Calculated properties

We ran r2SCAN on r2SCAN+rVV10 geometries on a surface Si atom (bonded to 3 Si, and to C of the adsorbate; 0.5 Å below the adsorbate-free surface's top heavy atom) beside reacted Mo(CO)6 (split into C5MoO5 (on Si) and CO (on Si)) on bare Si(100), with buckled dimers (p(2×2)) (coverage 0.85 per nm²) (remark: other products may be lower) and found that its initial-state Bader charge of Si (no core hole) is 0.17 e and its Bader charge on Si in the core-hole state, including the charge of the hole is -0.37 e.

When Er_Ga in IGZO (R3m) (ordered approximant, zero net defect charge) is calculated with DFT (r2SCAN), the Er–O interatomic distance (3 closest O neighbours) is 2.10 Å, the Er–O stretching force constant for the 3 nearest O neighbors is 11.0 eV/Å², the distance between Er and its 4th closest O neighbour is 2.16 Å, the Er–O stretching force constant for the 4th nearest O atom is 6.5 eV/Å², the distance between Er and its 5th closest O neighbour is 2.18 Å and the Er–O stretching force constant for the 5th nearest O atom is 6.3 eV/Å².

When B-substituted wurtzite Al0.67Sc0.33N (4.17% cation-site substitution) (stress-free, single Al30Sc16B2N48 special quasirandom structure, lowest-barrier path found without constraints for polarization reversal in 48 formula units) is calculated with DFT (r2SCAN) (remark: not checked against measurements), the energy barrier for polarization reversal is 46.8 meV per formula unit.

We ran r2SCAN-D4//ωB97X-D3(BJ) on the gas-phase dissociative electron attachment e⁻ + Hf(tBu)(OMe)3 → Hf(tBu)(OMe)2 + OCH3⁻ (remark: not checked against measurements) and found that its reaction threshold energy from thermochemistry at 0 K is 3.72 eV.

When a single Cu adatom on Mo(110) with Zr in a quarter of its top layer is calculated with RPBE (remark: not checked against measurements; the added element's arrangement is assumed), the minimum activation energy for surface diffusion by hopping is 0.550 eV.

When an ordered monolayer of the phosphonic acid C12H27O3P (R-PO(OH)2 → RPO3H* + H*, R = dodecyl, H* on a surface anion) on bare rutile TiO2(110) (Γ = 2.61 molecules nm⁻², 1/cell) is calculated with BEEF-vdW on rev-vdW-DF2 geometries (remark: not checked against measurements; sensitive to the slab's thickness), the energy of reaction per attached molecule starting from the unfunctionalised substrate and the gas (negative if downhill) is -2.69 eV.

When the reaction Hf* + 4 F* + 4 Ga(NMe2)3(g) → Hf vacancy + Hf(NMe2)4(g) + 4 GaF(NMe2)2(g) at a top Hf atom (originally bonded to 6 F) on HfF4(100) (lateral cell area of 1.52 nm²) is calculated with rev-vdW-DF2//r2SCAN+rVV10 (remark: r2SCAN+rVV10 missed its lab check on which materials etch), the overall energy of reaction per atom etched is 4.48 eV.

When an In atom (bonded to 6 O; 3.99 Å from the defect) at an O vacancy holding one H (charge +1; as H on metal; the missing O was bonded to 1 In and 3 Zn; nearest metals Zn at 2.0 Å, Zn at 2.0 Å, In at 2.4 Å, Zn at 2.4 Å and Zn at 3.2 Å) in indium zinc oxide (amorphous, 1 In per 3 Zn) is calculated with DFT (r2SCAN) (remark: such values missed their lab check, which had only other elements; a learned potential made the glass), the indium-115 quadrupolar coupling C_Q is 114 MHz and the quadrupolar asymmetry parameter ηQ is 0.34.

When bis(ethylcyclopentadienyl)ruthenium adsorbed on a full inhibitor layer of 2,2,6,6-tetramethyl-3,5-heptanedione (enol) (bound by Hthd → C11H19O2* + ½ H2; 1.3 per nm²), less one molecule per cell, on bare Cu(111) (1.48 nm² cell, gas at 10 Pa) is calculated with transition-state theory on rev-vdW-DF2//r2SCAN+rVV10 (remark: not checked against measurements; the inhibitors move aside, over an unknown barrier; with estimated vibrations), the log10 θeq of the intact molecule at 250 °C, neglecting reactions is -5.5.

When BaSb2 (P21/m) (at the r2SCAN equilibrium geometry, lattice constants ordered b < a < c) is calculated with LAK + Boltzmann transport with a constant relaxation time (remark: the same calculation in r2SCAN missed its lab check on Hall coefficients for a constant mean free path; without dispersion, so weakly bound layers or chains may lie too far apart; its Fermi surface is small, so slight doping could change this greatly), the ordinary Hall coefficient R0 in the weak-field limit at 295 K, averaged over directions (negative for electron-like carriers) is -678 ×10⁻¹⁰ m³/C.

We ran transition-state theory on r2SCAN+rVV10 on the reaction Si-C + NH3 → Si-NH2 + H-C of one molecule with one Si-C bond in amorphous SiBCN with 8% H (modelled as Si28B24N54C8H10) (at one 1.82 Å bond picked as typical, with the attacked Si bonded to 3 N and 1 C, and the leaving C to 2 B and 2 Si at angles of 104°, 111° and 119° to the bond) (remark: not checked against measurements; the glass is a bond-switching model; other bonds change too; no tunnelling or back reaction) and found that its common logarithm of the preexponential factor A in s⁻¹ (T = 25 °C, zero-point contribution included) is 15.9, its common logarithm of the preexponential factor A in s⁻¹ (T = 400 °C, zero-point contribution included) is 14.5 and its common logarithm of the preexponential factor A in s⁻¹ (T = 900 °C, zero-point contribution included) is 14.1.

We ran DD-r2SCAN on the H_i–F_O center in monoclinic hafnium(IV) oxide (P21/c) (at the O site with 3 Hf neighbors (average distance 2.08 Å), spin moment 0 μB in the 0 charge state and 1 μB in the -1 charge state) (remark: one charge is never the lowest (negative U); the host also self-traps holes; such values missed their lab check) and found that its emission bandwidth at 0 K for hole capture by a center of charge -1 is 0.55 eV.

We ran RPBE on ordered Mg0.5Cd0.5Ag (Fm-3m) (remark: not checked against measurements) and found that its Sharvin conductance per unit area through the (001) plane is 0.773 ×10¹⁵ S/m², its Sharvin conductance per unit area through the (110) plane is 0.755 ×10¹⁵ S/m², its Sharvin conductance per unit area through the (111) plane is 0.793 ×10¹⁵ S/m² and its ⟨G/A⟩ in the ballistic limit, averaged over all plane normals is 0.772 ×10¹⁵ S/m².

When the Σ9 (7 7 10)/(-1 -1 14)[1-10] asymmetric tilt grain boundary in bcc W is calculated with DFT (r2SCAN) (remark: not checked against measurements), the separation work with plain, relaxed crystal surfaces as the final state is 5.24 J/m^2 and the work of separation of the perfect crystal along the grain boundary planes is 8.14 J/m^2.

When CHCHCHC(ads) → CHCHCC(ads) + H(ads) on IrAl(110) with mixed Al/Ir termination is calculated with r2SCAN+rVV10//rev-vdW-DF2 (remark: the same calculation in rev-vdW-DF2 missed its lab check), the transition-state energy relative to the adsorbed reactant is 1.26 eV.

When a surface Zr atom (bonded to 6 O, and to O of the adsorbate; 1.7 Å below the adsorbate-free surface's top heavy atom) beside reacted BuPO3H2 (split into C4H10O3P (on Zr) and H (on O)) on monoclinic ZrO2(-111) hydroxylated to 4.5 bridged OH groups/nm² (areal coverage of 0.75 per square nanometer) is calculated with r2SCAN on r2SCAN+rVV10 geometries (remark: other products may be lower), the initial-state Bader charge of Zr (no core hole) is 2.67 e and the Bader charge on Zr in the core-hole state, including the charge of the hole is 2.72 e.